crystal; symmetry; method; G [GPa]; E [GPa]
Al4Ge3O12; C2/m; DFT (r2SCAN); 115; 292
O3-NaScO2; R-3m; DFT (r2SCAN); 80; 194